Relaxed structures from a DFT study of these cases:
- an N vacancy with added H near the interface of Al2O3 on GaN(0001)
- an N vacancy near the interface of Al2O3 on GaN(0001)

They can include metastable forms and reference structures, such as a clean host or a free molecule. Learned potentials proposed many of the starting structures, and made any amorphous part.

A periodic cell (Al52Ga75H5N74O79, charge -2), relaxed in r2SCAN:
285
Lattice="11.4785 0 0 -0.4415 11.47 0 -0.3313 -0.3754 23.6772" pbc="T T T"
N 7.872 5.487 0.028
N 0.798 10.08 0.024
N 8.751 2.445 0.1
N 2.534 3.995 0.075
N 10.963 4.776 0.102
N 6.973 8.545 0.137
N 6.55 0.165 0.217
N 0.345 1.676 0.176
N 4.758 6.255 0.152
N 1.695 7.055 0.235
N 3.914 9.36 0.178
N 10.054 7.823 0.279
N 9.159 10.875 0.275
Ga 5.168 1.472 0.671
Ga 2.166 2.182 0.698
Ga 7.367 3.727 0.67
Ga 4.322 4.461 0.745
Ga 2.55 10.618 0.74
Ga 8.311 0.723 0.848
Ga 10.487 3.001 0.759
Ga 1.231 5.237 0.791
Ga 9.591 5.995 0.796
Ga 6.566 6.741 0.765
Ga 3.493 7.565 0.809
Ga 0.352 8.348 0.826
Ga 5.681 9.82 0.817
Ga 10.972 11.327 0.794
Ga 8.695 9.07 0.884
N 5.2 1.434 2.651
N 2.127 2.193 2.657
N 10.519 2.965 2.704
N 7.413 3.722 2.659
N 4.326 4.482 2.694
N 1.243 5.26 2.723
N 9.632 6.012 2.737
N 6.552 6.782 2.716
N 3.457 7.558 2.737
N 5.669 9.85 2.746
N 2.552 10.618 2.696
N 10.97 11.366 2.731
N 8.304 0.685 2.768
N 0.372 8.325 2.752
N 8.745 9.082 2.8
Ga 3.446 0.931 3.345
Ga 5.658 3.208 3.33
Ga 2.564 3.97 3.349
Ga 4.783 6.266 3.35
Ga 6.524 0.178 3.37
Ga 0.37 1.69 3.358
Ga 8.745 2.479 3.369
Ga 10.959 4.744 3.383
Ga 7.863 5.493 3.356
Ga 1.693 7.04 3.391
Ga 10.085 7.797 3.401
Ga 6.977 8.565 3.404
Ga 3.887 9.355 3.365
Ga 0.812 10.101 3.412
Ga 9.197 10.876 3.402
N 6.538 0.175 5.309
N 3.441 0.937 5.294
N 0.369 1.687 5.304
N 8.76 2.464 5.314
N 5.668 3.215 5.279
N 2.562 3.976 5.287
N 10.962 4.743 5.319
N 7.881 5.509 5.296
N 4.793 6.276 5.287
N 1.698 7.037 5.318
N 10.102 7.804 5.341
N 6.996 8.588 5.336
N 3.891 9.363 5.298
N 0.806 10.091 5.346
N 9.207 10.875 5.338
Ga 4.329 4.487 5.913
Ga 6.566 6.792 5.936
Ga 3.465 7.567 5.946
Ga -0.063 -0.092 5.999
Ga 8.31 0.675 5.965
Ga 5.205 1.441 5.951
Ga 2.122 2.208 5.981
Ga 10.531 2.96 5.981
Ga 7.429 3.735 5.953
Ga 1.251 5.26 5.988
Ga 9.643 6.022 5.977
Ga 0.395 8.296 6.042
Ga 8.781 9.082 5.989
Ga 5.653 9.861 5.97
Ga 2.567 10.625 5.983
N 4.326 4.495 7.845
N -0.055 -0.095 7.938
N 8.311 0.668 7.907
N 5.195 1.45 7.889
N 2.112 2.213 7.931
N 10.528 2.943 7.925
N 7.432 3.743 7.895
N 1.233 5.243 7.904
N 9.643 6.027 7.913
N 6.604 6.813 7.865
N 3.521 7.582 7.853
N 8.807 9.085 7.928
N 5.663 9.882 7.906
N 2.561 10.636 7.915
N 0.424 8.281 7.978
Ga 4.824 6.288 8.406
Ga 8.752 2.452 8.543
Ga 5.648 3.237 8.502
Ga 7.013 8.617 8.517
Ga 6.53 0.2 8.559
Ga 3.43 0.945 8.582
Ga 0.366 1.67 8.631
Ga 2.561 4.013 8.568
Ga 10.944 4.747 8.578
Ga 7.888 5.531 8.562
Ga 10.14 7.787 8.626
Ga 3.88 9.355 8.574
Ga 0.817 10.067 8.631
Ga 9.219 10.88 8.581
Ga 1.818 7.01 8.814
N 4.946 6.201 10.33
N 5.636 3.261 10.426
N 7.003 8.684 10.449
N 6.512 0.275 10.499
N 3.384 1.047 10.532
N 8.716 2.449 10.475
N 2.538 4.092 10.529
N 10.796 4.69 10.528
N 7.828 5.541 10.518
H 4.158 6.824 10.527
N 3.883 9.562 10.491
N 9.217 10.907 10.526
N 0.342 1.659 10.626
N 10.073 7.776 10.572
N 0.8 10.07 10.555
Ga 7.393 3.736 11.049
Ga 1.075 5.506 10.972
Ga 10.454 2.924 11.13
Ga 4.341 4.525 11.065
Ga 6.567 6.894 11.084
Ga 8.804 9.124 11.099
Ga 5.651 9.95 11.055
Ga 8.287 0.682 11.176
Ga 5.16 1.532 11.154
Ga 2.089 2.326 11.206
Ga 2.496 10.753 11.18
Ga 9.559 6.02 11.26
Ga 2.878 8.069 11.345
Ga -0.495 11.274 11.271
Ga 0.448 8.003 11.435
H 8.335 0.646 12.712
O 1.064 4.984 12.847
O 6.649 7.39 12.85
O 4.003 7.507 12.799
O 4.858 1.911 12.941
O 7.309 3.399 12.887
O 4.743 4.766 12.912
O 5.414 10.008 12.89
O 9.074 9.026 12.951
O 1.817 2.438 13.084
O 10.361 2.976 13.089
O 9.038 6.127 13.139
O -0.237 10.774 13.104
O 2.58 10.923 13.106
O 0.096 7.89 13.487
Al 5.592 3.313 13.735
Al 8.201 7.693 13.682
Al 0.468 3.576 13.779
Al 5.341 8.374 13.775
Al 8.71 2.892 13.88
Al 4.009 6.099 13.865
Al 0.788 6.351 13.928
Al 4.206 10.875 13.891
Al 10.582 9.31 14.059
Al 1.58 -0.218 14.305
Al 2.781 2.467 14.584
O 2.414 6.22 14.731
O 8.607 1.33 14.775
O -0.35 5.228 14.843
Al 9.292 5.714 14.912
O 6.947 8.615 14.883
O 4.235 9.399 14.934
O 5.469 0.456 15.035
O 4.098 3.604 15.011
O 5.07 6.842 15.043
O 0.346 0.886 15.126
O 6.603 2.965 15.246
O 8.942 3.99 15.206
O 9.479 7.575 15.163
O 2.951 0.835 15.299
O 0.738 9.809 15.307
O 9.44 10.245 15.257
Al 10.103 0.511 15.371
O 1.303 3.213 15.407
Al 6.969 1.165 15.594
O 7.483 5.896 15.725
Al 7.947 9.621 15.966
Al 6.47 7.299 16.117
Al 7.436 4.186 16.319
Al 4.436 0.843 16.503
Al 2.396 6.471 16.485
Al 0.584 1.959 16.637
Al -0.189 5.001 16.616
Al 4.033 9.139 16.618
O 7.222 11.082 16.557
Al 4.341 3.965 16.732
O 2.535 8.208 16.836
O 10.297 1.36 16.893
Al 0.975 9.174 16.898
O 9.719 5.796 17.015
O 0.764 6.362 16.978
Al 9.569 7.58 17.026
O 7.933 8.286 17.148
O 6.104 1.42 17.221
O 3.797 2.383 17.314
O 5.283 8.037 17.336
O 5.909 4.489 17.41
O 3.25 5.232 17.419
O 10.778 8.84 17.434
O 3.934 10.73 17.442
O -0.11 3.499 17.535
O 8.48 3.782 17.803
Al 9.56 2.438 18.044
Al 7.124 0.358 18.076
O 1.462 1.385 18.125
O 1.557 9.865 18.501
Al 9.054 5.329 18.709
O 8.465 1.171 18.78
Al 3.319 2.33 19.005
O 9.687 7.217 19.042
Al 5.054 7.663 19.049
Al 10.255 9.26 19.113
Al 1.508 -0.018 19.217
Al 5.889 4.626 19.222
O 5.883 10.766 19.235
O 2.122 3.674 19.334
O 8.67 10.101 19.347
Al 4.064 10.635 19.333
O -0.645 10.984 19.315
Al 0.297 3.43 19.394
Al 2.914 5.319 19.356
O 4.641 6 19.444
O 3.733 8.794 19.428
O 10.544 2.162 19.539
O 10.693 4.928 19.498
O 1.672 6.636 19.488
O 3.384 0.601 19.593
Al 9.841 0.465 19.672
O 4.813 3.257 19.701
O 7.532 5.197 19.72
Al 1.932 8.438 19.654
Al -0.195 6.648 19.813
Al 7.098 9.66 19.84
O 6.483 8.069 19.927
O 0.113 8.491 20.083
O 1.567 -0.276 21.141
O 6.733 2.068 21.346
O 0.541 3.59 21.314
O 3.04 5.119 21.3
O 3.969 10.615 21.312
O 9.311 0.603 21.411
O 3.395 2.273 21.541
O 5.808 4.761 21.533
O 2.035 8.653 21.473
Al 5.245 2.926 21.57
O 8.961 3.841 21.578
O 10.798 6.312 21.563
O 7.23 9.742 21.615
Al 3.161 0.446 21.673
Al 7.606 5.12 21.656
O 8.023 6.911 21.72
O 4.826 7.635 21.742
O 10.018 9.251 21.732
Al 0.468 9.586 21.759
Al 8.353 2.115 21.89
Al 2.234 3.632 21.873
Al 10.611 4.508 21.891
Al 6.629 8.055 21.88
Al 4.475 5.887 21.967
Al 3.664 8.999 22.003
Al 9.633 7.513 22.133
Al 8.752 10.457 22.137
H -0.005 1.277 22.833
H 6.255 -0.235 22.873
H 1.358 6.709 22.892
N 3.101 0.501 23.641
N 5.267 2.854 23.638

A periodic cell (Al52Ga75H5N74O79, charge +4), relaxed in HSE06:
285
Lattice="11.4785 0 0 -0.4415 11.47 0 -0.3313 -0.3754 23.6772" pbc="T T T"
N 3.475 0.915 0.001
N 7.902 5.523 0.045
N 8.78 2.481 0.135
N 2.568 4.03 0.105
N 0.842 10.111 0.068
N 6.577 0.202 0.247
N 0.372 1.718 0.218
N 10.989 4.805 0.185
N 4.784 6.287 0.187
N 7.004 8.578 0.158
N 3.946 9.38 0.213
N 1.713 7.089 0.274
N 10.086 7.851 0.291
N 9.201 10.909 0.304
Ga 5.204 1.517 0.696
Ga 2.192 2.219 0.72
Ga 7.397 3.771 0.693
Ga 10.506 3.028 0.81
Ga 4.352 4.497 0.773
Ga 1.265 5.276 0.828
Ga 9.603 6.039 0.825
Ga 6.591 6.783 0.782
Ga 3.51 7.597 0.837
Ga 5.71 9.859 0.834
Ga 2.59 10.655 0.761
Ga 11.006 11.369 0.817
Ga 8.335 0.752 0.86
Ga 0.372 8.387 0.856
Ga 8.722 9.106 0.891
N 5.194 1.508 2.678
N 2.115 2.266 2.689
N 7.401 3.793 2.689
N 4.312 4.55 2.728
N 6.535 6.845 2.743
N 2.548 10.686 2.725
N 11.399 -0.031 2.761
N 8.294 0.751 2.788
N 10.503 3.033 2.755
N 1.233 5.327 2.765
N 9.611 6.079 2.771
N 3.441 7.62 2.774
N 0.355 8.393 2.791
N 8.728 9.148 2.816
N 5.658 9.915 2.769
Ga 3.437 1.006 3.338
Ga 5.644 3.282 3.337
Ga 6.511 0.247 3.361
Ga 0.356 1.763 3.367
Ga 8.721 2.546 3.372
Ga 2.552 4.043 3.36
Ga 10.941 4.819 3.386
Ga 7.841 5.563 3.372
Ga 4.768 6.333 3.36
Ga 1.674 7.109 3.395
Ga 10.055 7.865 3.393
Ga 6.959 8.629 3.402
Ga 3.878 9.42 3.36
Ga 0.797 10.181 3.401
Ga 9.178 10.944 3.395
N 6.488 0.272 5.316
N 3.397 1.041 5.305
N 0.316 1.795 5.341
N 8.701 2.561 5.336
N 5.611 3.32 5.303
N 2.509 4.087 5.326
N 10.913 4.853 5.348
N 7.824 5.609 5.334
N 4.733 6.377 5.324
N 3.845 9.45 5.319
N 1.634 7.139 5.358
N 10.028 7.897 5.353
N 6.937 8.675 5.353
N 0.751 10.208 5.361
N 9.146 10.969 5.359
Ga 8.246 0.777 5.945
Ga 5.162 1.544 5.927
Ga 10.461 3.076 5.948
Ga 7.367 3.832 5.945
Ga 4.281 4.59 5.919
Ga 6.5 6.889 5.943
Ga 3.41 7.665 5.913
Ga 0.302 8.421 5.948
Ga 5.61 9.965 5.937
Ga 2.527 10.732 5.929
Ga 11.342 0.02 5.964
Ga 2.08 2.313 5.95
Ga 1.188 5.355 5.964
Ga 9.581 6.119 5.97
Ga 8.706 9.178 5.958
N 8.213 0.79 7.92
N 5.123 1.572 7.884
N 2.046 2.367 7.936
N 10.433 3.116 7.923
N 7.338 3.859 7.907
N 4.238 4.625 7.882
N 9.558 6.148 7.948
N 6.473 6.932 7.905
N 3.368 7.7 7.888
N 0.276 8.451 7.936
N 8.696 9.191 7.932
N 5.58 10 7.9
N 2.495 10.764 7.89
N 11.309 0.05 7.968
N 1.145 5.407 7.98
Ga 4.696 6.411 8.445
Ga 1.615 7.205 8.434
Ga 6.431 0.318 8.545
Ga 3.371 1.076 8.515
Ga 0.276 1.865 8.503
Ga 8.662 2.579 8.511
Ga 5.561 3.349 8.493
Ga 7.779 5.645 8.527
Ga 6.904 8.734 8.504
Ga 3.818 9.488 8.489
Ga 0.748 10.234 8.477
Ga 9.069 10.979 8.522
Ga 2.495 4.154 8.55
Ga 10.848 4.88 8.59
Ga 10.001 7.917 8.58
N 5.511 3.378 10.439
N 4.645 6.443 10.377
N 3.762 9.504 10.441
N 6.365 0.369 10.518
N 3.305 1.106 10.477
N 0.24 1.875 10.523
N 8.643 2.594 10.452
N 7.732 5.673 10.496
O 1.586 7.295 10.515
N 6.882 8.795 10.461
N 0.724 10.271 10.463
N 2.446 4.249 10.581
N 10.825 4.892 10.634
N 10.016 7.901 10.577
N 9.066 10.976 10.556
Ga 11.278 0.069 10.773
Ga 7.29 3.86 11.014
Ga 6.39 6.983 10.96
Ga 2.026 2.404 11.066
Ga 4.282 4.696 11.077
Ga 1.075 5.479 11.131
Ga 3.471 7.751 11.08
Ga 5.528 10.051 11.101
Ga 2.483 10.79 11.082
Ga 8.147 0.836 11.152
Ga 5.03 1.647 11.156
Ga 10.338 3.077 11.175
Ga 0.172 8.621 11.237
Ga 8.636 9.174 11.151
Ga 9.458 6.134 11.258
H 8.109 0.812 12.698
O 7.178 3.461 12.811
O 0.862 6.45 12.849
O 6.236 7.361 12.756
O 1.809 2.518 12.908
O 4.618 4.787 12.929
H 1.705 6.951 12.904
O 3.558 7.501 12.905
O 5.12 10.046 12.907
O 4.57 1.974 12.996
O 8.781 8.671 12.996
O 0.032 9.367 13.022
O 2.425 10.802 12.954
O 10.205 2.799 13.085
O 9.014 6.036 13.079
Al 7.75 7.311 13.602
Al 5.528 3.335 13.722
Al 0.308 2.334 13.838
Al 5.105 8.444 13.843
Al 8.433 2.771 13.923
Al 3.908 6.066 13.941
O 0.066 0.524 13.993
Al 0.977 10.69 13.984
Al 3.951 10.924 14.032
Al 10.187 8.87 14.078
Al 3.021 2.273 14.258
Al 0.54 6.271 14.702
O 8.652 1.158 14.754
Al 9.246 5.485 14.849
O 6.738 8.705 14.828
O 11.015 4.828 14.862
O 2.37 6.024 14.851
O 3.115 0.637 15.045
O 6.636 2.705 14.999
O 4.119 3.523 15.024
O 10.525 7.408 15.016
O 4.011 9.387 14.997
O 7.666 6.334 15.101
O 4.992 6.851 15.054
O 5.484 0.33 15.185
Al 10.162 0.33 15.165
O 9.399 10.073 15.154
O 1.375 2.565 15.271
O 8.699 3.862 15.287
O 0.903 9.974 15.522
Al 7.033 0.975 15.555
Al 7.86 9.563 15.892
Al 6.487 7.313 16.023
Al 4.237 0.651 16.45
O 10.704 1.22 16.589
Al 7.439 3.43 16.602
Al 2.447 6.332 16.608
O 7.188 10.971 16.578
Al 4.428 3.84 16.734
Al -0.357 4.807 16.658
O 0.712 6.178 16.662
Al 4.041 9.062 16.704
Al 0.876 1.908 16.808
O 9.598 5.731 16.891
O 2.548 8.074 16.928
O 8.13 8.145 16.872
Al 1.082 9.2 17.015
Al 9.773 7.502 17.096
O 6.886 1.779 17.174
O 4.079 2.194 17.344
O 6.055 4.399 17.327
O 5.391 8.018 17.324
O 3.308 5.057 17.447
O 0.076 3.358 17.518
O -0.583 8.814 17.482
O 4.007 10.69 17.499
O 8.785 3.59 17.866
Al 9.919 2.249 17.954
Al 7.377 0.398 18.082
O 1.773 1.214 18.104
O 8.877 0.977 18.635
O 1.69 9.806 18.589
Al 9.121 5.225 18.695
O 9.785 7.11 18.946
Al 3.471 2.258 19.054
Al 5.168 7.655 19.063
Al 5.966 4.625 19.223
Al 10.378 9.238 19.166
O 6.027 10.883 19.235
Al 1.681 -0.094 19.32
O 10.845 4.911 19.309
O 2.222 3.576 19.356
Al 3.037 5.234 19.399
O 4.741 5.983 19.361
O 1.756 6.562 19.378
O 3.845 8.774 19.425
O 8.8 10.022 19.42
Al 4.208 10.614 19.422
O -0.479 10.924 19.353
O 10.847 2.047 19.501
Al 0.418 3.451 19.507
O 3.531 0.563 19.688
O 4.891 3.27 19.67
O 7.614 5.144 19.671
Al 2.038 8.363 19.691
Al 10.058 0.412 19.781
Al -0.125 6.593 19.812
O 6.568 8.134 19.926
Al 7.191 9.723 19.899
O 0.192 8.393 20.1
O 1.688 -0.306 21.194
O 6.805 2.101 21.339
O 0.604 3.673 21.349
O 3.137 5.11 21.289
O 9.397 0.621 21.438
O 4.08 10.579 21.362
O 5.875 4.782 21.517
O 10.791 6.257 21.525
O 2.112 8.606 21.491
O 3.487 2.289 21.56
Al 5.32 2.95 21.615
O 9.041 3.848 21.586
Al 3.273 0.443 21.727
Al 7.67 5.13 21.678
O 8.072 6.92 21.708
O 4.899 7.625 21.739
O 7.301 9.77 21.66
O 10.114 9.253 21.752
Al 0.558 9.574 21.818
Al 8.405 2.133 21.934
Al 2.316 3.642 21.912
Al 6.691 8.077 21.901
Al 10.656 4.509 22.015
Al 4.546 5.891 22.016
Al 3.732 8.976 22.048
Al 9.685 7.513 22.142
Al 8.832 10.46 22.172
H 6.277 -0.206 22.906
H 0.008 1.323 22.877
H 1.383 6.746 22.933
N 5.307 2.897 23.663

A periodic cell (Al52Ga75H5N74O79, charge +2), relaxed in HSE06:
285
Lattice="11.4785 0 0 -0.4415 11.47 0 -0.3313 -0.3754 23.6772" pbc="T T T"
N 7.864 5.516 0.048
N 8.746 2.476 0.132
N 2.532 4.02 0.087
N 10.96 4.805 0.148
N 0.804 10.108 0.059
N 6.543 0.189 0.248
N 0.341 1.708 0.21
N 4.755 6.281 0.186
N 6.964 8.574 0.161
N 3.905 9.374 0.2
N 1.686 7.078 0.272
N 10.046 7.855 0.305
N 9.162 10.919 0.283
Ga 5.166 1.502 0.686
Ga 2.163 2.211 0.713
Ga 7.359 3.759 0.69
Ga 10.48 3.027 0.791
Ga 4.317 4.483 0.763
Ga 1.232 5.259 0.818
Ga 9.576 6.026 0.814
Ga 6.561 6.77 0.785
Ga 3.483 7.586 0.835
Ga 0.344 8.374 0.848
Ga 5.669 9.845 0.836
Ga 2.553 10.644 0.759
Ga 10.97 11.358 0.813
Ga 8.302 0.749 0.864
Ga 8.686 9.112 0.888
N 5.183 1.464 2.677
N 2.11 2.221 2.686
N 10.499 2.991 2.741
N 7.393 3.749 2.692
N 4.305 4.506 2.727
N 6.529 6.804 2.747
N 2.541 10.642 2.724
N 8.286 0.712 2.791
N 1.226 5.279 2.76
N 9.608 6.033 2.765
N 3.436 7.578 2.773
N 0.35 8.347 2.784
N 8.719 9.112 2.813
N 5.645 9.873 2.773
N 10.95 11.395 2.756
Ga 3.43 0.959 3.349
Ga 5.638 3.235 3.345
Ga 6.505 0.204 3.37
Ga 0.352 1.718 3.37
Ga 8.723 2.503 3.383
Ga 2.547 3.993 3.37
Ga 10.937 4.769 3.395
Ga 7.839 5.517 3.374
Ga 4.761 6.287 3.368
Ga 1.67 7.06 3.399
Ga 10.05 7.821 3.392
Ga 6.953 8.587 3.409
Ga 3.869 9.374 3.377
Ga 0.792 10.131 3.403
Ga 9.173 10.903 3.404
N 6.508 0.199 5.324
N 3.416 0.96 5.316
N 0.339 1.714 5.337
N 8.731 2.487 5.347
N 5.633 3.243 5.314
N 2.53 4 5.337
N 7.843 5.532 5.335
N 4.749 6.3 5.333
N 10.046 7.818 5.349
N 3.862 9.371 5.335
N 10.933 4.766 5.354
N 1.656 7.056 5.356
N 6.954 8.601 5.358
N 0.774 10.123 5.353
N 9.169 10.894 5.357
Ga 5.182 1.463 5.95
Ga 4.301 4.511 5.942
Ga 3.425 7.583 5.943
Ga 11.374 -0.067 5.98
Ga 8.274 0.697 5.964
Ga 2.095 2.222 5.985
Ga 10.499 2.986 5.989
Ga 7.395 3.753 5.962
Ga 1.21 5.271 5.984
Ga 9.605 6.035 5.983
Ga 6.522 6.81 5.954
Ga 0.326 8.335 5.964
Ga 8.731 9.102 5.972
Ga 5.63 9.889 5.959
Ga 2.539 10.649 5.956
N -0.101 -0.087 7.943
N 8.269 0.684 7.928
N 5.169 1.464 7.907
N 7.393 3.753 7.923
N 4.286 4.52 7.905
N 9.604 6.025 7.949
N 6.521 6.826 7.91
N 3.406 7.59 7.92
N 0.322 8.321 7.931
N 8.74 9.092 7.93
N 5.622 9.903 7.918
N 2.528 10.652 7.91
N 2.083 2.23 7.968
N 10.509 2.98 7.965
N 1.195 5.283 7.973
Ga 8.725 2.466 8.534
Ga 5.616 3.242 8.51
Ga 4.753 6.309 8.474
Ga 1.644 7.068 8.492
Ga 6.954 8.629 8.52
Ga 3.856 9.39 8.51
Ga 0.782 10.094 8.547
Ga 6.495 0.22 8.578
Ga 3.42 0.951 8.558
Ga 0.324 1.676 8.6
Ga 2.53 4.023 8.581
Ga 10.911 4.768 8.638
Ga 7.831 5.542 8.555
Ga 10.044 7.802 8.584
Ga 9.161 10.882 8.555
N 4.729 6.337 10.42
N 3.399 0.941 10.534
N 8.728 2.462 10.478
N 5.605 3.258 10.457
N 7.786 5.549 10.527
O 1.678 7.113 10.518
N 10.055 7.766 10.546
N 6.94 8.67 10.463
N 3.832 9.388 10.467
N 0.813 10.015 10.493
N 9.162 10.871 10.508
N 6.452 0.269 10.559
N 0.318 1.614 10.619
N 2.536 4.044 10.561
N 10.892 4.757 10.637
Ga 7.385 3.73 11.024
Ga 3.479 7.616 10.991
Ga 2.096 2.227 11.093
Ga 10.463 2.929 11.13
Ga 4.344 4.565 11.057
Ga 6.478 6.874 11.064
Ga 8.72 9.099 11.098
Ga 5.605 9.935 11.107
Ga 2.518 10.628 11.144
Ga 8.267 0.685 11.182
Ga 5.109 1.548 11.199
Ga -0.553 11.221 11.177
Ga 9.516 6.031 11.284
Ga 0.251 8.337 11.31
Ga 1.185 5.186 11.433
H 8.342 0.643 12.727
O 6.44 7.366 12.844
O 7.34 3.322 12.852
O 4.887 4.824 12.855
O 3.691 7.489 12.928
O 8.936 8.875 12.922
O 5.202 9.97 12.905
O -0.292 10.303 12.859
O 4.655 2.086 13.048
O 1.935 2.389 12.952
O 10.409 2.829 13.089
O 8.961 6.111 13.126
O 0.225 7.751 13.131
O 2.48 10.742 13.051
H 2.965 7.93 13.391
Al 5.71 3.386 13.711
Al 0.842 6.17 13.729
Al 8.012 7.59 13.676
Al 0.466 2.411 13.921
Al 8.746 2.887 13.878
Al 5.282 8.396 13.883
Al 0.963 10.855 14.046
Al 4.053 10.917 14.045
Al 4.052 5.742 14.12
Al 10.434 9.027 14.058
Al 3.137 2.334 14.317
O 0.223 0.743 14.451
O 2.379 6.102 14.707
O 8.673 1.368 14.822
O -0.283 5.34 14.808
Al 9.368 5.752 14.889
O 6.899 8.6 14.868
O 5.634 0.426 14.983
O 4.114 3.89 14.959
O 4.179 9.395 14.997
O 3.262 0.707 15.123
O 8.96 4.04 15.135
O 5.014 6.84 15.079
O 9.569 7.646 15.095
O 6.619 2.996 15.229
O 0.613 9.571 15.212
O 9.421 10.243 15.167
Al 10.149 0.483 15.311
O 1.507 2.819 15.318
Al 7.053 1.172 15.599
O 7.498 5.957 15.613
Al 7.957 9.61 15.917
Al 6.468 7.304 16.165
Al 7.473 4.242 16.274
Al 4.579 0.847 16.502
Al 2.421 6.537 16.453
O 7.29 11.073 16.54
Al -0.125 5.258 16.585
O 10.638 1.547 16.666
Al 4.07 9.187 16.715
Al 4.352 4.027 16.75
O 0.723 6.759 16.843
O 2.616 8.235 16.793
Al 0.848 2.231 16.852
O 9.72 5.841 16.928
Al 0.905 8.9 16.853
Al 9.553 7.614 17.094
O 7.913 8.266 17.084
O 6.208 1.438 17.207
O 3.861 2.403 17.243
O 5.941 4.561 17.38
O 3.183 5.254 17.385
O 5.311 8.053 17.366
O 10.676 8.946 17.421
O 0.217 3.781 17.482
O 4.035 10.783 17.484
O 8.57 3.797 17.715
Al 9.641 2.435 17.891
Al 7.203 0.34 18.059
O 1.64 1.44 18.197
O 1.514 9.806 18.428
O 8.632 1.146 18.589
Al 9.074 5.332 18.702
Al 3.346 2.326 18.979
O 9.668 7.177 18.977
Al 5.069 7.694 19.091
Al 10.331 9.411 19.099
Al 1.61 -0.047 19.209
Al 5.899 4.651 19.228
O 5.973 10.814 19.268
O -0.579 11.106 19.274
O 10.638 2.253 19.365
Al 0.346 3.567 19.432
O 2.177 3.702 19.373
Al 2.923 5.358 19.398
O 4.642 6.02 19.403
O 1.648 6.658 19.447
O 3.744 8.84 19.414
O 8.733 10.154 19.394
Al 4.158 10.666 19.403
O 10.708 4.983 19.458
O 3.453 0.593 19.608
Al 1.93 8.462 19.648
Al 9.918 0.567 19.676
O 4.835 3.268 19.666
O 7.556 5.178 19.699
Al -0.232 6.697 19.83
O 6.501 8.116 19.948
Al 7.165 9.686 19.882
O 0.087 8.519 20.068
O 1.617 -0.292 21.126
O 6.754 2.115 21.345
O 0.544 3.663 21.319
O 3.053 5.162 21.314
O 4.005 10.62 21.346
O 9.347 0.685 21.388
O 3.418 2.295 21.55
O 5.812 4.793 21.518
O 2.034 8.653 21.466
Al 5.255 2.953 21.572
O 8.981 3.876 21.598
O 10.772 6.343 21.567
O 7.277 9.768 21.645
Al 3.188 0.462 21.695
Al 7.614 5.146 21.664
O 8.024 6.937 21.729
O 4.831 7.652 21.741
O 10.056 9.296 21.769
Al 0.489 9.607 21.798
Al 8.354 2.167 21.932
Al 2.254 3.66 21.876
Al 6.636 8.088 21.906
Al 10.613 4.551 21.953
Al 4.486 5.909 22.008
Al 3.659 9.005 22.025
Al 8.79 10.516 22.138
Al 9.626 7.557 22.159
H 6.247 -0.22 22.906
H -0.016 1.316 22.869
H 1.353 6.729 22.931
N 3.099 0.527 23.663
N 5.267 2.883 23.658
